First-principles data

| Formula | Space group | Case | Method | Fe contact hyperfine field B_c [T] |
|---|---|---|---|---|
| cubic Fe₃Si | No. 225 | element: Fe | r2SCAN, contact part | 32.3 |
| monoclinic MgFeGe₂O₆ | No. 15 | - | r2SCAN, contact part | 22.0 |